Calculations on a sheet of Bi4Sb2Se9 with DFT (PBEsol) yield an ionization potential (IP) of 5.58 eV.
Calculations on a free-standing 2D crystal of ordered WS<sub>1.5</sub>Se<sub>0.5</sub> (uniaxially strained by +2% along a shortest lattice vector) with hybrid DFT (HSE06) (remark: doubtful) yield an ionization potential (IP) of 5.77 eV.
With HSE06@PBE, we obtain for a free-standing 2D crystal of tungsten sulfoselenide (WSeS) (remark: doubtful) an ionization potential (IP) of 5.40 eV.
Calculations on a free-standing 2D crystal of germanium monosulfide (GeS) with DFT (r2SCAN) yield an ionization potential (IP) of 4.69 eV.
Calculations on a free-standing 2D crystal of In<sub>2</sub>Zn<sub>2</sub>O<sub>5</sub> with HSE06@PBE yield an ionization potential (IP) of 9.39 eV.
With optB86b-vdW, we obtain for a free-standing 2D crystal of InSbSe<sub>2</sub>Te (remark: doubtful) an ionization potential (IP) of 5.76 eV.
With HSE06@PBE, we obtain for a sheet of AlCl3 (+1% biaxial strain in its plane) an ionization potential (IP) of 9.02 eV.
With rev-vdW-DF2, we obtain for a free-standing 2D crystal of gallium telluride (GaTe) an ionization potential (IP) of 5.40 eV.
Calculations on a free-standing 2D crystal of SbAsSeTe<sub>2</sub> with hybrid DFT (HSE06) (remark: doubtful) yield an ionization potential (IP) of 4.99 eV.
With DFT (PBE), we obtain for a free-standing 2D crystal of PtSnS<sub>4</sub> (ε<sub>biax</sub> = +1% in plane) an ionization potential (IP) of 6.21 eV.
Calculations on a free-standing 2D crystal of ordered GaSe<sub>0.5</sub>S<sub>0.5</sub> with PBE+D3(BJ) (remark: doubtful) yield an ionization potential (IP) of 6.05 eV.
With PW91+SOC, we obtain for a free-standing 2D crystal of YLaGeI<sub>2</sub> (ε<sub>biax</sub> = +0.75% in plane) (remark: doubtful) an ionization potential (IP) of 4.82 eV.
Calculations on a free-standing 2D crystal of ordered Sn<sub>0.5</sub>Ge<sub>0.5</sub>Sb<sub>2</sub>Se<sub>4</sub> with PBE+D3(BJ) (remark: doubtful) yield an ionization potential (IP) of 5.46 eV.
With MS2, we obtain for a free-standing 2D crystal of tin selenide (SnSe) an ionization potential (IP) of 4.20 eV.
Calculations on a sheet of Ge2SSe3 (on the lattice of Sn2SSe3) with DFT (PBE) yield an ionization potential (IP) of 6.25 eV.
With hybrid DFT (HSE06), we obtain for a free-standing 2D crystal of SnHfS<sub>2</sub>Se<sub>2</sub> (+1% in-plane uniaxial strain perpendicular to the shortest lattice vector) (remark: doubtful) an ionization potential (IP) of 6.61 eV.
With DFT (PBEsol), we obtain for a free-standing 2D crystal of GST124 (GeSb<sub>2</sub>Te<sub>4</sub>) (remark: doubtful) an ionization potential (IP) of 5.05 eV.
With DFT (PBE), we obtain for a free-standing 2D crystal of La<sub>2</sub>MnSe<sub>2</sub>Te<sub>2</sub> an ionization potential (IP) of 5.92 eV.
Calculations on a free-standing 2D crystal of ZrHfSeS<sub>3</sub>O<sub>2</sub> (ε<sub>biax</sub> = -2% in plane) with DFT (PBE) (remark: doubtful) yield an ionization potential (IP) of 5.02 eV.
Calculations on a free-standing 2D crystal of germanium diselenide (GeSe<sub>2</sub>) (at the lattice parameters of GeS<sub>2</sub>) with DFT (PBEsol) yield an ionization potential (IP) of 4.19 eV.
With HSE06@PBE, we obtain for a free-standing 2D crystal of zirconium diselenide (ZrSe<sub>2</sub>) an ionization potential (IP) of 6.82 eV.
With DFT (PBEsol), we obtain for a free-standing 2D crystal of MoSeTe (remark: doubtful) an ionization potential (IP) of 4.85 eV.
With HSE03, we obtain for a free-standing 2D crystal of Bi<sub>5</sub>SbS<sub>9</sub> (ε<sub>biax</sub> = +2% in plane) an ionization potential (IP) of 6.57 eV.
With PBEsol+D3(BJ), we obtain for a free-standing 2D crystal of BiSbTe<sub>3</sub> (ε<sub>biax</sub> = +1.6% in plane) an ionization potential (IP) of 5.08 eV.